formula  symmetry  system  theory  remark  result
PuTe2  P4/nmm  neutral V_Te (5-fold site), 24-atom cell, Te-rich  hybrid DFT (HSE06)  doubtful: it includes the strain energy of another functional's geometry  formation energy 3.2 eV
AuCuSeS3  P2_1/m  (001)-oriented surface, 15.3 Å film  HSE03+SOC  -  theoretical minimum direct band gap 1.607 eV
V4MoCr3  Pmmm  Mn_Cr (14-fold site), 1 in 12  vdW-DF2  doubtful: it includes the strain energy of another functional's geometry  ΔE_sub -0.5 eV
LaFeSi2  Cmcm  -  hybrid DFT (HSE06)  doubtful: it includes the strain energy of another functional's geometry  formation enthalpy -0.4 eV atom⁻¹
PtTa2Te2Se4  C2/m  -  hybrid DFT (HSE06)  doubtful: it includes the strain energy of another functional's geometry  mixing energy relative to PtTa2Se6 and PtTa2Te6 in the C2/m structure -5.696 meV atom⁻¹
NbRhPtCu  I-4m2  (100) surface, 5.9 Å film  vdW-DF3-opt1  doubtful: it includes the strain energy of another functional's geometry  γ_surf 2.8 J m⁻²
Nb7Au  P4/mmm  neutral B interstitial, 32-atom cell, Au-rich  DFT (r2SCAN)  -  formation energy 0.5 eV
HfTaS2Se2  C2/m  2D slab, 4 layers  rVV10  -  near-Fermi-level density of states (DOS, window half-width ≈ 0.2 eV) 0.419 states/eV per atom